rMGGAC run on P2Se3 (P-3m1) (remark: doubtful) finished: CBM effective mass = 0.14 m_0
PBEsol run on Cu3KRb2Cl6 (C2/m, No. 12) finished: CBM effective mass = 0.62 m_0
TM run on Al2GaP2Sb (I-4m2, No. 119) finished: CBM effective mass = 0.34 m_0
PBEsol run on FeSc2KO6 (R-3, No. 148) (remark: doubtful) finished: CBM effective mass = 1.37 m_0
r²SCAN-L run on Sr4NBiO (I4mm, No. 107) finished: CBM effective mass = 0.13 m_0
MGGAC run on GaTlSSe (R3m, No. 160) finished: CBM effective mass = 0.19 m_0
vdW-DF-cx run on AgYS2 (C2, No. 5) finished: CBM effective mass = 0.48 m_0
PBEsol run on Pb2Hg3Cs2S8 (P-1, No. 2) finished: CBM effective mass = 0.51 m_0
LDA run on GaAlN2 (P3m1), at 6 GPa finished: CBM effective mass = 0.26 m_0
TASK run on CdMg3S3Se (Cm, No. 8) finished: CBM effective mass = 0.31 m_0
r2SCAN run on In2Cu2S3Te (C2, No. 5) finished: CBM effective mass = 0.07 m_0
optPBE-vdW run on CaNaSCl (R3m) finished: CBM effective mass = 0.39 m_0
r2SCAN run on ZnHgCd2Te4 (Pm, No. 6) finished: CBM effective mass = 0.06 m_0
LDA run on SiGeS4 (I41/a) finished: CBM effective mass = 0.35 m_0
PBEsol+D3(BJ) run on HgGaI4 (P-1) finished: CBM effective mass = 1.31 m_0
GAM run on Fr2AgBiBr3Cl3 (Fmm2) finished: CBM effective mass = 0.35 m_0
LDA run on WV2HfO10 (P4, No. 75) (remark: doubtful) finished: CBM effective mass = 1.04 m_0
rev-vdW-DF2 run on AlSbSiSe (P3m1) (remark: doubtful: two programs disagree under rev-vdW-DF2) finished: CBM effective mass = 0.16 m_0
optB86b-vdW run on NaBr3 (P-1, No. 2) (remark: doubtful) finished: CBM effective mass = 0.42 m_0
HSE06 run on Sn2Ge2SeTe3 (R3m, No. 160) finished: CBM effective mass = 0.23 m_0
HSE06 run on LaYSe3 (Pnma) finished: CBM effective mass = 1.09 m_0
r2SCAN run on MgBaOS (P6_3mc, No. 186) finished: CBM effective mass = 0.32 m_0
MS-PBEl run on Pb3Zn2Se5 (R3m) finished: CBM effective mass = 0.19 m_0
r²SCAN+D3(BJ) run on La4SeS3F4 (Fmm2, No. 42) finished: CBM effective mass = 0.43 m_0
PBEsol run on ZrGe2O6 (P-31m) (remark: doubtful) finished: CBM effective mass = 0.82 m_0
r2SCAN run on AlKS2 (I-4m2, No. 119) finished: CBM effective mass = 0.43 m_0
MGGAC run on AlIn4As4Sb (R3m, No. 160) finished: CBM effective mass = 0.08 m_0
AM05 run on SiTiN2O (I4mm, No. 107) (remark: doubtful) finished: CBM effective mass = 0.94 m_0
PBEsol run on VLi3Se4 (P-43m, No. 215) finished: CBM effective mass = 1.97 m_0
PBEsol run on KCs3H4 (Cmmm, No. 65) finished: CBM effective mass = 0.47 m_0
LDA run on MnZn3Te4 (P-42m) finished: CBM effective mass = 0.20 m_0
vdW-DF-cx run on Rb2Pt3Se4 (Fmmm) (remark: doubtful) finished: CBM effective mass = 0.67 m_0